1. AlHCl* → AlCl* + H* on the Al-terminated Ni2Al3(10-11) surface: harmonic transition-state theory on r2SCAN+rVV10//rev-vdW-DF2 (remark: the same calculation in rev-vdW-DF2 missed its lab check on barriers) 200 °C forward rate constant, log10(k/s⁻¹) 9.2, 300 °C forward rate constant, log10(k/s⁻¹) 9.9, 400 °C forward rate constant, log10(k/s⁻¹) 10.3, 300 °C reverse rate constant per site at unit coverages, log10(k/s⁻¹) 8.1
2. unsupported (110) slab of rutile TiO2 (space group P42/mnm) containing 6 cation layers, 2×1 cell, bare, doped with 1 Al for Ti and 1 interstitial H per 38 Å² cell, dopants in the outermost cation layer: r2SCAN on r2SCAN+rVV10 geometries (remark: not checked against measurements) solution energy (taking up corundum and H2O and giving off rutile TiO2) -0.141 eV per Al, change in vacuum-level discontinuity on dopant incorporation (surface near the dopants minus remote surface) -0.87 eV
3. bare Mo(110) surface, band of the symmetric Mo-Si stretch of SiH bonded to four Mo (one mode per cell) at the reacting site before the step SiH2* → SiH* + H* (earlier: SiH4 dissociates at its bond to H, then the fragment gives H to the face), 1.1 nm² cell: GGA-PBEsol average bond length for the stretching mode 2.592 Å
4. a-HfO2 functionalized with OH at 6.7 groups/nm², Cl atom (bonded to Hf of the surface) of reacted GeCl4 (split into Cl3Ge (on O) and Cl (on Hf)), coverage 0.84 per nm²: r2SCAN on r2SCAN+rVV10 geometries (remark: one small patch, and a learned potential made the glass; other products may be lower) net Bader charge of the chlorine atom in the ground state -0.71 e, final-state Bader charge of Cl, including the core-hole charge 0.04 e, number of electrons gained by the adsorbate on core-hole formation from Bader analysis, which overestimates the charge transfer 0.19
5. perovskite BaZrO3 with 1 La_Ba and 1 Li_Ba substitutions in 8 formula units, lowest arrangement found, stress-free, space group Pm, pseudocubic axes a ≤ b ≤ c: DFT-LDA (remark: the same calculation in r2SCAN+rVV10 missed its lab check; the cell is polar, so this may be a frozen ferroelectric's response) soft-mode frequency (E ∥ a) 53 cm⁻¹, soft TO mode frequency for E ∥ b 50 cm⁻¹, soft-mode frequency (E ∥ c) 50 cm⁻¹, relative contribution of the soft mode to the lattice dielectric constant along a 0.28, proportion of the ionic dielectric response along b arising from the soft phonon 0.13, soft-mode dielectric strength normalised to the sum over all polar phonons (E ∥ c) 0.38
6. am-Ga2O3, O atom (bonded to 3 Ga; 3.46 Å from the defect) at an O vacancy with one H 2.6 Å away (charge -1; as H on metal; the missing O was bonded to 4 Ga; the metals nearest to the vacant site are Ga at 1.5 Å, Ga at 1.8 Å, Ga at 2.3 Å, Ga at 2.3 Å and Ga at 3.3 Å): r²SCAN (remark: such values missed their lab check; a learned potential made the glass; metals trap two of the electrons) ¹⁷O quadrupole coupling constant (C_Q) 5.51 MHz, EFG asymmetry parameter η 0.55
7. gas-phase oxidative addition Rh(EtCp) + HF → RhH(EtCp)F: PW6B95-D3(BJ)//ωB97X-D3(BJ) (remark: the same calculation in ωB97M-V missed its lab check on activation energies) ΔH‡ (298 K, singlet path, vs. separated reactants) 14.5 kJ/mol
8. amorphous gallium zinc oxide with an atomic Ga:Zn ratio of 2:1, Zn atom (bonded to 4 O at 1.90 to 2.06 Å), defect-free, quenched sample 8: HSE06 on r2SCAN geometries (remark: such values missed their lab check; a learned potential made the glass; the sign means little, as η is near 1) ⁶⁷Zn quadrupolar coupling constant C_Q -14.8 MHz
9. inward diffusion of H at the Al-terminated γ-TiAl(110) surface, indices of the four-atom cell, 1.5 H atoms/nm², from its most stable site up to 2.15 Å deep to that 2.15 to 5 Å deep, no tunneling: rev-vdW-DF2 + harmonic transition-state theory (remark: not checked against measurements) log10 of the rate coefficient in 1/s at 200 °C 7.1, log10 of the rate coefficient in 1/s at 300 °C 8.1, log10 of the rate coefficient in 1/s at 400 °C 8.8
10. amorphous mixed oxide of indium, gallium and zinc in the atomic proportions 3:2:1, O atom (bonded to 2 In and 1 Zn at 1.93 to 2.14 Å), defect-free, quenched sample 8: HSE06 on r2SCAN geometries (remark: such values missed their lab check; a learned potential made the glass) ¹⁷O quadrupole coupling constant (C_Q) 4.12 MHz
11. AlN with dual cation substitution by B (8.33%) and La (8.33%) in the layered-hexagonal (h-BN-type) phase, layers held planar, stress-free, one quasi-random Al40B4La4N48 cell: r2SCAN+rVV10 (remark: the same calculation in HSE06 missed its lab check) theoretical band gap (counting any defect levels) 2.54 eV
12. monoclinic Al7BN8 (Cm), vanadium substitutional on B, an ordered alloy: HSE (remark: this method missed its lab check) most positive stable charge 2 e, lowest stable defect charge state -1 e
13. the reaction ZrF4(g) + 7/2 [AlI3]2(g) + 21/2 H2(g) → ZrAl3(s) + 4 AlF(g) + 21 HI(g): optB88-vdW//rev-vdW-DF2 (remark: this method missed its lab check, putting depositions too far uphill) electronic reaction energy ΔEr 28.41 eV, Gibbs reaction energy at 200 °C, all gases at 1 bar each 20.31 eV, Gibbs reaction energy at 300 °C, all gases at 1 bar each 18.80 eV, Gibbs reaction energy at 400 °C, all gases at 1 bar each 17.33 eV
14. the reaction Ni(CH2CHCH2)2* → Ni(CH2CHCH2)* + CH2CHCH2* on Si-terminated NiSi2(111) precovered with 15.6 Ni per nm², 1.15 nm² cell: r2SCAN+rVV10//rev-vdW-DF2 (remark: the same calculation in rev-vdW-DF2 missed its lab check on clean surfaces' barriers; an earlier saddle may be higher; it binds differently on the clean surface) ETS(covered) − ETS(clean), both relative to the gas phase 0.32 eV
15. α-cristobalite SiO2(101) with 4.9 single silanols per nm², reaction Si-O-H* + SiCl4 → Si-O-SiCl3* + HCl (next cycle's ligand exchange; following O-H* + SiCl4 → O-SiCl3* + HCl and then O-SiCl3* + H2O → O-SiCl2(OH)* + HCl and then O-SiCl2(OH)* + H2O → O-SiCl(OH)2* + HCl and then O-SiCl(OH)2* + H2O → O-Si(OH)3* + HCl; the grafted Si is bonded to one O of the surface), 1.63 nm² cell: r2SCAN+rVV10 ε_HOMO of the product slab relative to the vacuum level after removal of any volatile product -8.27 eV, vacuum-aligned lowest empty level of the slab after reaction and purge of any gaseous product -1.78 eV, net change over the step in the simulation cell's out-of-plane dipole (positive outwards, initial surface to final surface, any gas-phase product removed) -0.27 e Å
16. amorphous mixed oxide of indium, gallium and zinc in the atomic proportions 2:1:3, In atom (neighbours O at 2.06, 2.09, 2.12, 2.19 and 2.44 Å; nearest metal Ga at 3.40 Å; 2.34 Å from the defect) at an O vacancy (charge +2; the missing O was bonded to 2 In and 2 Zn; nearest metals In at 2.3 Å, In at 2.6 Å, Zn at 2.7 Å, Zn at 3.0 Å and Zn at 3.1 Å): LAK on r2SCAN geometries (remark: such values missed their lab check, which had only other elements; a learned potential made the glass; the sign means little, as η is near 1) ¹¹⁵In C_Q -140 MHz, EFG asymmetry parameter η 0.98